When the (0 1 0) FeAsCl surface [Pmn2$_{1}$] (film thickness 17.2 Å) is calculated with PET-MAD-S 1.6 (machine-learned potential), the surface energy is 1.78 J/m2. When the (0 0 1) OsSbSe surface [P2$_{1}$/c] (film thickness 8.9 Å) is calculated with SCAN (remark: doubtful: it includes the strain energy of another functional's geometry), the surface energy is 1.30 J/m2. We ran GGA-PBE on the (1 0 0) Ga$_{2}$PSb surface [Pmn2$_{1}$] (film thickness 4.1 Å) and found that its surface energy is 0.35 J/m2. When the (1 1 0) half-Heusler ScAuSn surface (film thickness 6.9 Å) is calculated with MACE-MPA-0+D3(BJ) (machine-learned potential), the surface energy is 1.46 J/m2. When the (1 0 0) TiVO$_{4}$ surface [Cmmm] (film thickness 6.5 Å) is calculated with GGA-PBE, the surface energy is 0.15 J/m2. When the (11$\bar{2}$0) GaAl$_{2}$As$_{3}$ surface [P3m1] (film thickness 6.0 Å) is calculated with GGA-PBEsol, the surface energy is 0.82 J/m2. When the (11$\bar{2}$0) La$_{3}$LuO$_{6}$ surface [P3m1] (film thickness 7.7 Å) is calculated with GGA-PBE, the surface energy is 0.87 J/m2. We ran SevenNet-l3i5 (machine-learned potential) on the (110) surface of TaW3 [Fm-3m] (4.5 Å film) and found that its surface energy is 2.96 J/m2. When the (110) surface of MgCd [Pmma] (8.2 Å film) is calculated with r2SCAN meta-GGA (remark: doubtful: it includes the strain energy of another functional's geometry), the surface energy is 0.60 J/m2. When the (010) surface of WMo2 [Fmmm] (6.7 Å film) is calculated with MACE-MPA-0 (machine-learned potential), the surface energy is 2.96 J/m2. When the (0 0 1) rutile-type SiO$_{2}$ surface (film thickness 5.4 Å) is calculated with GGA-PBE, the surface energy is 0.70 J/m2. Measurements on SiO2 (phase not stated) find a mean surface energy of 0.287 J/m². When the (010) surface of MgSi [P-1] (5.8 Å film) is calculated with SevenNet-l3i5 (machine-learned potential), the surface energy is 0.50 J/m2. When the (0 1 0) TiMo surface [Cmmm] (film thickness 4.6 Å) is calculated with WC (remark: doubtful: it includes the strain energy of another functional's geometry), the surface energy is 2.44 J/m2. When the (0001) surface of InCu3O2 [R-3m] (13.0 Å film) is calculated with GGA-PBEsol, the surface energy is 0.10 J/m2. We ran PET-MAD-S 1.6 (machine-learned potential) on the (1 1 1) Cs$_{2}$SeBr$_{6}$ surface [Fm$\bar{3}$m] (film thickness 18.5 Å) and found that its surface energy is 0.08 J/m2. We ran GGA-PBEsol on the (0 0 1) Fe$_{4}$Co surface [C2/c] (film thickness 4.4 Å) (remark: doubtful) and found that its surface energy is 4.03 J/m2. We ran GGA-PBEsol on the (1 0 0) Ti$_{5}$NbN$_{6}$ surface [C2/m] (film thickness 13.5 Å) and found that its surface energy is 2.86 J/m2. We ran GGA-PBE on the (1 0 0) HfSnO$_{4}$ surface [Cmmm] (film thickness 6.8 Å) and found that its surface energy is 0.75 J/m2. When the (11$\bar{2}$0) BeZn$_{3}$S$_{3}$Se surface [R3m] (film thickness 9.4 Å) is calculated with DFT-LDA (remark: doubtful: it includes the strain energy of another functional's geometry), the surface energy is 0.63 J/m2. We ran revPBE on the (1 0 0) Ni$_{2}$GeSi surface [P2$_{1}$] (film thickness 9.3 Å) (remark: doubtful: it includes the strain energy of another functional's geometry) and found that its surface energy is 0.55 J/m2. We ran PET-OMAD-S (machine-learned potential) on the (100) surface of In [I4/mmm] (16.8 Å film) (remark: doubtful) and found that its surface energy is 0.48 J/m2. In experiments on In (I4/mmm), the mean surface energy is 0.6 J/m². When the (0 1 0) ZrTi$_{3}$N$_{4}$ surface [C2/m] (film thickness 6.1 Å) is calculated with GGA-PBE, the surface energy is 2.61 J/m2. We ran r2SCAN meta-GGA on the (1 0 0) Cd$_{4}$ZnS$_{3}$Se$_{2}$ surface [Imm2] (film thickness 4.1 Å) (remark: doubtful: it includes the strain energy of another functional's geometry) and found that its surface energy is 0.34 J/m2. We ran GGA-PBE on the (10-10) surface of TaMoN2 [P-3m1] (9.9 Å film) (remark: doubtful: it includes the strain energy of another functional's geometry) and found that its surface energy is 2.03 J/m2. We ran MACE-MPA-0 (machine-learned potential) on the (1 0 0) HfO$_{2}$ surface [P4$_{2}$/nmc] (film thickness 10.8 Å) (remark: doubtful: the cells may differ in a second way, such as a distortion that only some of them made, so their differences needn't come from the stated change) and found that its surface energy is 1.01 J/m2. When the (100) surface of Zr2O2STe [P21] (11.6 Å film) is calculated with GGA-PBE (remark: doubtful: it includes the strain energy of another functional's geometry), the surface energy is 0.73 J/m2. When the (11-20) surface of MgSiN2 [R3m] (9.2 Å film) is calculated with PBE+D3 (remark: doubtful: it includes the strain energy of another functional's geometry), the surface energy is 1.23 J/m2. We ran GGA-PBE on the (100) surface of Ti3VCN [Imm2] (6.1 Å film) and found that its surface energy is 2.01 J/m2. When the (100) surface of WMoSi4 [C2/m] (15.6 Å film) is calculated with GGA-PBEsol, the surface energy is 2.73 J/m2. We ran MACE-MPA-0+D3(BJ) (machine-learned potential) on the (100) surface of Sr2GaSbO6 [I4/m] (5.5 Å film) and found that its surface energy is 1.24 J/m2. We ran GGA-PBEsol on the (11$\bar{2}$0) CdInAlO$_{4}$ surface [R3m] (film thickness 5.0 Å) and found that its surface energy is 1.09 J/m2. When the (11$\bar{2}$0) NiCu$_{3}$ surface [R$\bar{3}$m] (film thickness 4.9 Å) is calculated with DFT-LDA, the surface energy is 2.40 J/m2.